Computed values

initially bare Al(110), then modified (added O: 6.7 per nm²), recoil ejection of O from the surface, kick along the outward normal to the O atom, which has 2 O-Al bonds to the surface and is outermost, 0.90 nm² cell at 0 K / DFT-r2SCAN / mean length of its O–Al bonds with the surface prior to the kick: 1.73 angstrom / q(O) of the kicked atom (Bader partitioning, before recoil): -1.65 e / average Bader charge on the bonded Al neighbours prior to recoil: 2.46 e